Computed values

sodium ozonide in Imm2 by HSE06 => calculated energy gap 3.3 eV
F6NiRb2V in Fm-3m by r2SCAN => crystallographic density Dx 4.69 g/cc, cohesive energy Ec 4.46 eV/atom
CsAgCl4 in C2/c by r2SCAN+rVV10 => crystallographic density Dx 3.62 g/cc, cohesive energy Ec 2.69 eV/atom
RhSbO4 in Cmmm, no spin by r2SCAN => enthalpy of formation -1.3 eV/atom
Ca2VO3I in P21/m by r2SCAN => enthalpy of formation -2.7 eV/atom
BiGaO3 in R3c by r2SCAN => calculated energy gap 3.6 eV
Ba3CdN in P63/mmc by r2SCAN => mean atomic volume 37 Å^3/atom
cubic CsFeO2 by r2SCAN+U => crystallographic density Dx 4.71 g/cc, formation energy ΔEcp relative to the most competing phases 23 meV atom⁻¹